First-principles data

## K₄Na₂SbBi (space group P6̄m2, #187), uniaxial strain ∥ [11̄00]: -3.6%
evGW0@r2SCAN results
calculated band gap: 0.83 eV

## TiAu3 (space group Pmmn)
EAM (force field) results
lowest optical phonon at the zone centre (negative if imaginary): 47.86 cm⁻¹

## ordered Mg₀.₂₅Zn₀.₇₅Se₀.₂₅Te₀.₇₅ (space group Amm2, #38)
r²SCAN results
formation energy: -0.70 eV per atom

## CsNpAgS₃ (space group Cmcm, #63), (001) in-plane biaxial strain of +3.6%
vdW-DF2 results
density of states within about 0.4 eV of the Fermi level: 0.587 states/eV per atom
spin polarisation near the Fermi level: 99.99 %
largest spin moment on one atom: 3.213 μB